Computed values

crystal & symmetry & system & functional & result \\
\hline
ZrPbSi3Ge5 & P1 & - & LDA & lowest zone-centre optic mode frequency (negative when imaginary) 36.64 cm⁻¹ \\
GeS (germanium monosulfide) & R3m & (0001) biaxial strain, ε_∥ = -4.5%, ε_⊥ = 0 & PBEsol & ⟨d_NN⟩ 2.538 angstrom \\
double perovskite Cs2AgInF6 & Fm-3m & uniaxial [001] strain of +1.5% & r2SCAN & elastic strain energy 0.415 meV/atom; uniaxial normal stress (compression negative) 0.637 GPa \\
Sc4GeAlC2 & P-6m2 & - & PET-OMat-S (machine-learned potential) & volume per atom 17.3 Å³ per atom \\